r²SCAN+rVV10 with HSE06 band edges predicts that the Sb2TeSe2(0001)/CuInSe2(101) interface has a VBM of Sb2TeSe2 relative to CuInSe2 of 0.187 eV and a CBM of Sb2TeSe2 relative to CuInSe2 of -0.0508 eV. r²SCAN+rVV10 with HSE06 band edges gives the AuBr(001)/SnO2(110) interface a VBM of AuBr relative to SnO2 of 2.85 eV and a CBM of AuBr relative to SnO2 of 2.50 eV. r²SCAN+rVV10 with HSE06 band edges predicts that R-3m SrZrN2(10-14) on Fm-3m Rb2PbCl6(110) has a VBM of SrZrN2 relative to Rb2PbCl6 of 1.82 eV and a CBM of SrZrN2 relative to Rb2PbCl6 of 0.692 eV. r²SCAN+rVV10 with HSE06 band edges predicts that 6H SiC(10-10) on Fm-3m PbS(100) has a VBM of SiC relative to PbS of -1.35 eV and a CBM of SiC relative to PbS of 1.12 eV. r²SCAN+rVV10 with HSE06 band edges predicts that the Li3Sb(111)/rhombohedral Al2O3(0001) interface has a VBM of Li3Sb relative to Al2O3 of 4.53 eV and a CBM of Li3Sb relative to Al2O3 of -2.64 eV. r²SCAN+rVV10 with HSE06 band edges gives Fm-3m TbN(100) on Pnma GeS(001) (remark: 4f levels left out) a VBM of TbN relative to GeS of -0.667 eV and a CBM of TbN relative to GeS of -1.63 eV. r²SCAN+rVV10 with HSE06 band edges predicts that P63/mmc InGaO3(11-20) on F-43m InP(100), fit 2 has a VBM of InGaO3 relative to InP of -2.19 eV and a CBM of InGaO3 relative to InP of -0.277 eV. r²SCAN+rVV10 with HSE06 band edges gives R-3m AgScO2(11-20) on P42/mnm TiO2(100) a VBM of AgScO2 relative to TiO2 of 0.794 eV and a CBM of AgScO2 relative to TiO2 of 0.942 eV. r²SCAN+rVV10 with HSE06 band edges predicts that the triclinic HfZrO4(110) [baddeleyite (110)]/HgI2(001) interface has a VBM of HfZrO4 relative to HgI2 of -0.493 eV and a CBM of HfZrO4 relative to HgI2 of 3.11 eV. r²SCAN+rVV10 with HSE06 band edges predicts that the MgO(100)/NbFeSb(100) interface has a VBM of MgO relative to NbFeSb of -2.66 eV and a CBM of MgO relative to NbFeSb of 2.78 eV. r²SCAN+rVV10 with HSE06 band edges predicts that the SrZn2As2(0001)/WSe2(0001) interface has a VBM of SrZn2As2 relative to WSe2 of 0.588 eV and a CBM of SrZn2As2 relative to WSe2 of 0.260 eV. r²SCAN+rVV10 with HSE06 band edges gives Pm-3m BaZrO3(110) on Fm-3m Rb2PtCl6(110) a VBM of BaZrO3 relative to Rb2PtCl6 of 0.641 eV and a CBM of BaZrO3 relative to Rb2PtCl6 of 2.30 eV. r²SCAN+rVV10 with HSE06 band edges gives C2/c LiTa3O8(010) on Ia-3 Sc2O3(100) a VBM of LiTa3O8 relative to Sc2O3 of -0.508 eV and a CBM of LiTa3O8 relative to Sc2O3 of -1.29 eV. r²SCAN+rVV10 with HSE06 band edges predicts that the InSe(0001) [P-6m2]/BaSiF6(11-20) interface has a VBM of InSe relative to BaSiF6 of 4.75 eV and a CBM of InSe relative to BaSiF6 of -4.47 eV. r²SCAN+rVV10 with HSE06 band edges predicts that the Ca4As2O(101)/MgB4(001) interface, coincidence cell 2 has a VBM of Ca4As2O relative to MgB4 of -1.06 eV and a CBM of Ca4As2O relative to MgB4 of 0.122 eV. r²SCAN+rVV10 with HSE06 band edges gives the Ca3SiO(100)/GaAs(110) interface a VBM of Ca3SiO relative to GaAs of 0.206 eV and a CBM of Ca3SiO relative to GaAs of -0.546 eV.